DFT results

Calculations on Li2LaTa2O7 [I4/mmm] with DFT-r2SCAN yield a shear modulus of 73 GPa and a Young's modulus E of 180 GPa. With HSEsol, we obtain for AgAlGeTe4 [I-4] an atomic volume of 30.3 Å³ per atom. With DFT-r2SCAN, we obtain for NiCr [No. 123] a formation enthalpy of 0.00 eV atom⁻¹. Calculations on YAgS2 [P212121] with DFT-r2SCAN yield a calculated band-gap energy of 1.93 eV. With DFT-r2SCAN, we obtain for Ni2FeV [No. 123] a calculated density of 8.20 g/cm^3, an energy relative to the most stable decomposition products of 35 meV/atom, a cohesive energy per atom of 4.81 eV atom⁻¹ and a D(E_F) of 0.73 per eV per atom. Calculations on BaCuScS3 [Cmcm] with DFT-HSE06 yield a formation enthalpy of -1.84 eV atom⁻¹. With DFT-PBE, we obtain for VNaN2 [No. 92] an atomic volume of 14.1 Å³ per atom. Calculations on YbLiSb [No. 62] with DFT-r2SCAN yield a shear modulus of 31.8 GPa and a Young's modulus E of 75 GPa.